trigonal CsZn₂Cl₅ (cesium zinc chloride) [No. 157] was studied in r²SCAN+rVV10, for one domain at 0 K, where its magnitude of the longitudinal piezoelectric coefficient d33 along c equals 13.4 pC/N.